First-principles data

Task: estimate the r2SCAN meta-GGA result for NiAs-type TiAs (P63/mmc).
Answer: contribution of {0001} to the surface area of the equilibrium crystal shape (ECS) 0.0 %

Q: What does r²SCAN+rVV10 give for NaLa2Se3 (P-3m1)?
A: The contribution of {0001} to the surface area of the equilibrium crystal shape (ECS) is 14.3 %.

Q: What does r²SCAN+rVV10 give for NiAs-type ZrTe (P63/mmc)?
A: The contribution of {0001} to the surface area of the equilibrium crystal shape (ECS) is 2.3 %.

Task: estimate the r2SCAN meta-GGA result for CdMg15 (P-6m2).
Answer: contribution of {0001} to the surface area of the equilibrium crystal shape (ECS) 22.3 %

Q: What does r2SCAN meta-GGA give for GaZnKF6 (P312)?
A: The contribution of {0001} to the surface area of the equilibrium crystal shape (ECS) is 10.5 %.

Q: What does r2SCAN meta-GGA give for WC-type HfS?
A: The contribution of {0001} to the surface area of the equilibrium crystal shape (ECS) is 2.7 %.

Q: What does r²SCAN+rVV10 give for In9Pd2Cs (P6/mmm)?
A: The contribution of {0001} to the surface area of the equilibrium crystal shape (ECS) is 8.9 %.

Task: estimate the r2SCAN meta-GGA result for Y4SeS3 (P63/mmc).
Answer: contribution of {0001} to the surface area of the equilibrium crystal shape (ECS) 4.9 %

Task: estimate the r²SCAN+rVV10 result for Sr4Mg3Al5 (P63/mmc).
Answer: contribution of {0001} to the surface area of the equilibrium crystal shape (ECS) 12.3 %